First-principles data

Task: estimate the GGA-PBEsol result for ordered TaW0.5Mo0.5C (Pm).
Answer: density of states within about 0.2 eV of the Fermi level 0.411 states/eV per atom, shear modulus (Hill average) 163.7 GPa, Young's modulus (Hill average) 413.2 GPa, Drude plasma energy (mean over directions) 5.277 eV, resistivity times mean free path, ρλ (mean over directions) 10.79 10⁻¹⁶ Ω m² and Poisson's ratio (Hill average) 0.262

Q: What does GGA-PBEsol give for Al1 In2 N4 Y1 (Cmmm) (remark: without LO-TO splitting)?
A: The highest zone-center phonon frequency is 597 cm⁻¹.

In the lab, MgAl2O4 (Fd-3m) shows a density of 3.55 g/cm³ (spinel, specific gravity of mineral) and a = 8.08 Å.
Q: What does r²SCAN give for MgAl2O4 spinel (Fd-3m)?
A: The density is 3.577 g/cm³, the mean distance to the nearest neighbour is 1.921 Å, the lattice constant a is 8.084 Å and the mean distance from Mg to its 4 nearest neighbours is 1.940 Å.

Q: What does DD-RSH-CAM give for KTlCu2Cl4 (I222)?
A: The calculated band gap is 5.8 eV.

Q: What does HSE06 give for Fe1 Pb2 (Fmmm)?
A: The density of states within about 0.4 eV of the Fermi level is 0.487 states/eV per atom and the largest spin moment on one atom is 3.170 μB.

Task: estimate the r²SCAN result for Ba1 O6 Sr2 Zn3 (C2) (at 1.5 GPa).
Answer: lattice constant a 9.986 Å, lattice constant b 5.687 Å, lattice constant c 6.536 Å, density 5.412 g/cm³, mean distance to the nearest neighbour 2.059 Å and shortest distance from Zn to its first shell of neighbours 1.905 Å

Task: estimate the HSE12 result for Hf3 O8 Pb1 (Immm).
Answer: calculated smallest direct gap 3.422 eV

Q: What does MACE-MPA-0 (machine-learned potential) give for Ca1 Cd2 Na2 Te4 (C2/m)?
A: The formation energy is -0.9 eV per atom.

Q: What does PBEsol+DMFT give for Ge1 Ti1 Zr1 (Ima2) (with the lattice vectors of TiNbGe) (remark: doubtful: differences from other cells or methods may come from unequal k-meshes, smearings or other settings)?
A: The mass enhancement of the quasiparticles is 1.092.

Task: estimate the HSE06 result for cubic titanium trialuminide (sheared by +4.5% between the [110] and [001] axes).
Answer: density of states within about 0.2 eV of the Fermi level 0.496 states/eV per atom, mean Fermi velocity 5.673 10⁵ m/s, energy relative to the unstrained cell 7.595 meV/atom and shear stress 3.745 GPa

Task: estimate the LDA result for ordered AuIn0.5Ga0.5Te2 (P1) (remark: doubtful: it includes the strain energy of another functional's geometry).
Answer: formation energy -0.1 eV per atom

Q: What does GAM give for Ga5 In1 P3 Sb3 (P3m1)?
A: The volume is 27 Å³ per atom.

Task: estimate the GGA-PBEsol result for ordered VSi0.5Ge0.5 (P2_1).
Answer: formation energy -0.4 eV per atom

Task: estimate the GGA-PBEsol result for Al1 K3 P2 (Ibam) (+2.4% biaxial strain in (001), no Poisson relaxation).
Answer: lowest optical phonon at the zone centre (negative if imaginary) 59.30 cm⁻¹

Q: What does r²SCAN give for Mn3 Pb1 (P6_3/mmc)?
A: The density of states within about 0.2 eV of the Fermi level is 0.695 states/eV per atom, the spin polarisation near the Fermi level is -55.29 % and the largest spin moment on one atom is 4.051 μB.

Task: estimate the r²SCAN result for Al2 Ti1 W5 (P-4m2).
Answer: resistivity from phonons at 300 K (in the basal plane) 96.43 μΩ cm, resistivity from phonons at 300 K (along c) 54.13 μΩ cm, electron-phonon coupling constant λ 0.530 and electrons' mean free path at 300 K 3.513 nm

Task: estimate the SevenNet-0 (machine-learned potential) result for Cl1 Cs2 F1 (R-3m).
Answer: shear modulus (Hill average) 6.89 GPa, Young's modulus (Hill average) 18.18 GPa, elastic constant C11 25.73 GPa, elastic constant C12 14.20 GPa, elastic constant C13 11.80 GPa and elastic constant C33 24.30 GPa

Task: estimate the r²SCAN result for Ca3 O6 Sc2 (I4/mmm).
Answer: density 3.375 g/cm³, mean distance to the nearest neighbour 2.070 Å, lattice constant a 3.986 Å, lattice constant c 18.96 Å and mean distance from the Sc site to its 5 nearest neighbours 2.013 Å

Task: estimate the GGA-PBEsol result for Ag2 Hg1 S2 Se1 Sn1 Te1 (Cm).
Answer: volume 27 Å³ per atom

Q: What does r2SCAN+rVV10 give for Ti3Os (Immm)?
A: The volume is 16 Å³ per atom.

Q: What does HSE06 give for As1 Cd1 P1 Sn1 (I2_12_12_1)?
A: The lattice constant a is 6.004 Å, the lattice constant b is 6.063 Å, the lattice constant c is 11.82 Å, the density is 5.204 g/cm³, the mean distance to the nearest neighbour is 2.566 Å and the mean distance from Cd to its 4 nearest neighbours is 2.622 Å.

Q: What does GGA-PBEsol give for ordered AlP0.4As0.2Sb0.4 (R3m)?
A: The formation energy is -0.3 eV per atom.

Task: estimate the PET-MAD-S 1.6 (machine-learned potential) result for Al3 Ga3 P2 Sb4 (P3m1).
Answer: bulk modulus 58 GPa

Task: estimate the HSE06+D3 result for AlPSiS (P3m1).
Answer: calculated band gap 1.9 eV